| Formula | Space group | Method | Remark | ΔH_mix relative to Pd5Ag3 (Fmmm) and Ni5Ag3 (Fmmm) [meV per atom] |
|---|---|---|---|---|
| Ni3Pd2Ag3 | C2 | r²SCAN | doubtful: it includes the strain energy of another functional's geometry | 16.49 |